| compound | space group | case | theory | remark | result |
|---|---|---|---|---|---|
| AlN | - | Li replacing Al paired with Zn replacing Al, charge -1, spin 1, about Cs symmetry, nucleus: Li with 4 N at 1.92 to 2.23 Å, part of the defect, 2.23 Å from the atom with the most spin | r2SCAN on HSE06 geometries | - | ⁷Li isotropic hyperfine coupling constant -7.03 MHz; dipolar HFCC A_dip of ⁷Li (A∥ = A_iso + 2A_dip) -1.60 MHz; ⁷Li quadrupolar coupling constant CQ 0.36 MHz; site spin magnetisation (Voronoi-cell integration) 0.061 electrons |
| MgO | Fm-3m | Ga on Mg's site next to Li on Mg's site, charge -1, spin 1/2, about C2v symmetry, nucleus: Li with 6 O at 2.10 to 2.21 Å, part of the defect, 2.9 Å from the atom with the most spin | DD-PBE0 on HSE06 geometries | this charge is never the stable one | ⁷Li isotropic hyperfine coupling constant 0.66 MHz; dipolar HFCC A_dip of ⁷Li (A∥ = A_iso + 2A_dip) 0.55 MHz; ⁷Li quadrupolar coupling constant CQ -0.04 MHz; site spin magnetisation (Voronoi-cell integration) 0.000 electrons |
| GaN | - | Li replacing Ga paired with S replacing N, charge +1, spin 1, about Cs symmetry, nucleus: Li with 3 N at 1.88 to 2.13 Å, 1 S at 2.29 Å and 1 Ga at 2.69 Å, part of the defect, 2.12 Å from the atom with the most spin | DD-PBE0 on HSE06 geometries | rough, as it's sensitive to the k-mesh | ⁷Li isotropic hyperfine coupling constant 8.99 MHz; dipolar HFCC A_dip of ⁷Li (A∥ = A_iso + 2A_dip) 1.96 MHz |
| diamond cubic Si | Fd-3m | Au on Si's site next to interstitial Li, charge +1, spin 3/2, about C3v symmetry, nucleus: Li with 9 Si at 2.45 to 2.77 Å and 1 Au at 2.47 Å, part of the defect, 2.47 Å from the atom with the most spin | DD-PBE0 on HSE06 geometries | the ground state is unsure | ⁷Li isotropic hyperfine coupling constant 4.55 MHz; dipolar HFCC A_dip of ⁷Li (A∥ = A_iso + 2A_dip) 0.45 MHz; ⁷Li quadrupolar coupling constant CQ 0.09 MHz; site spin magnetisation (Voronoi-cell integration) 0.067 electrons |
| beta-Ga2O3 | - | In replacing Ga paired with Li replacing Ga, charge -1, spin 1/2, on the Ga site with 4 O at a mean 1.84 Å and the Ga site with 6 O at a mean 2.00 Å, about C1 symmetry, nucleus: Li with 4 O at 1.83 to 2.00 Å, part of the defect, 2.0 Å from the atom with the most spin | hybrid DFT (HSE06) | - | ⁷Li isotropic hyperfine coupling constant -2.74 MHz; dipolar HFCC A_dip of ⁷Li (A∥ = A_iso + 2A_dip) 3.03 MHz; ⁷Li quadrupolar coupling constant CQ -0.22 MHz; η 0.11; site spin magnetisation (Voronoi-cell integration) -0.001 electrons; Np↑ − Np↓ in the atom's PAW sphere -0.001 electrons |
| monoclinic HfO2 | - | Mg replacing Hf paired with a Li interstitial, charge 0, spin 1/2, about C1 symmetry, nucleus: Li with 5 O at 1.85 to 2.18 Å, 1 Mg at 2.35 Å and 2 Hf at 2.74 to 2.78 Å, part of the defect, 2.18 Å from the atom with the most spin | DD-PBE0 on HSE06 geometries | this charge is never the stable one | ⁷Li isotropic hyperfine coupling constant -3.48 MHz; dipolar HFCC A_dip of ⁷Li (A∥ = A_iso + 2A_dip) 2.51 MHz; ⁷Li quadrupolar coupling constant CQ 0.12 MHz; site spin magnetisation (Voronoi-cell integration) 0.001 electrons |